Computed values

Q: What does LDA give for the (100) surface of Sr2In3Bi2 [C2/m] (5.6 Å film)?
A: The calculated band-gap energy is 0.00 eV.